DFT results

InGa5Sb6 in R3, No. 146, +2% biaxial strain in the (0001) plane, other dimensions held by r²SCAN → average nearest-neighbor distance ⟨d_NN⟩ 2.699 angstrom, shortest In–X distance (X in the first shell) 2.823 angstrom, longest In bond length in the first coordination shell 2.842 angstrom
Ag3In2GaTe6 in C2, No. 5 by r²SCAN0 → V/N 32.5 Å^3/atom
Al2PAs in P21/m by r²SCAN → calculated minimum direct band gap 0.628 eV
MgHg3Zn2S2Se4 in P1, No. 1 by GGA-PBEsol (remark: doubtful: the gap is so narrow that the bands may be inverted) → hole effective mass (harmonic mean over directions) 0.081 m₀
AlSn3Cu2 in Fmm2, No. 42, -3.6% uniaxial strain along [010] by MACE-MPA-0 (machine-learned potential) (remark: without LO-TO splitting) → highest phonon wavenumber at q = 0 (without LO–TO splitting) 154 cm⁻¹
MgPb2I6 in C2/m, No. 12, +1.5% uniaxial strain along [010] by rVV10 (remark: without LO-TO splitting) → highest phonon wavenumber at q = 0 (without LO–TO splitting) 194 cm⁻¹
FeSi-type RuSi, +3% uniaxial strain along [001], other dimensions held by HSE → min. optical phonon freq. at Γ (imag. as negative) 173.0 cm⁻¹
AgIn3As2S2 in P-4m2, No. 115, at 1.5 GPa by r²SCAN → V/N 25.9 Å^3/atom